{"compound": "ordered Sc2Co3In0.5Ga0.5", "space_group": "#164", "method": "DFT-HSE06", "remark": "doubtful: it relaxed to a cell whose proportions differ from the given one's by over 8%", "magnetization M [Bohr magnetons per atom]": 0.66}
{"compound": "V2SnO6", "space_group": "P-31m", "system": "(11-20) surface, 9.7 Å film", "method": "DFT-HSE06", "magnetization M [Bohr magnetons per atom]": 0.11}
{"compound": "Fe4Co(10-10) slab", "space_group": "#164", "system": "4.2 Å thick", "method": "DFT-PBEsol", "remark": "doubtful", "magnetization M [Bohr magnetons per atom]": 1.38}
{"compound": "Mn3P(001) slab", "space_group": "#63", "system": "5.2 Å thick", "method": "DFT-r2SCAN", "remark": "not the ground state", "magnetization M [Bohr magnetons per atom]": 2.83}
{"compound": "CoAgAl2", "space_group": "P-3m1", "method": "GAM", "magnetization M [Bohr magnetons per atom]": 0.25}
{"compound": "CoNi2Cu(100) slab", "space_group": "#139", "system": "5.2 Å thick", "method": "WC", "magnetization M [Bohr magnetons per atom]": 0.79}
{"compound": "Mn2TiS4", "space_group": "#12", "method": "HSE03", "magnetization M [Bohr magnetons per atom]": 1.16}
{"compound": "Ir3Rh", "system": "(111) film, thickness ≈ 9 Å, Co substituted for the outermost Rh", "method": "DFT-PBEsol", "remark": "doubtful", "magnetization M [Bohr magnetons per atom]": 0.18}
{"compound": "Ta6Mo", "system": "(10-11) film, thickness ≈ 8 Å, indexed as {653} in the underlying cubic cell, V substituted for the outermost Ta", "method": "HSE12s", "magnetization M [Bohr magnetons per atom]": 0.25}
{"compound": "PtNi2Ag3O6", "space_group": "#12", "method": "DFT-PBEsol", "magnetization M [Bohr magnetons per atom]": 0.25}
{"compound": "CoPtNi2", "space_group": "I4/mmm", "system": "(100) surface, 5.4 Å film", "method": "optB88-vdW", "magnetization M [Bohr magnetons per atom]": 0.92}
{"compound": "U4ReOsAl6", "space_group": "P-3m1", "system": "(10-10) surface, 13.6 Å film", "method": "DFT-PBEsol", "remark": "doubtful: the cells may differ in a second way, such as a distortion that only some of them made, so their differences needn't come from the stated change", "magnetization M [Bohr magnetons per atom]": 0.20}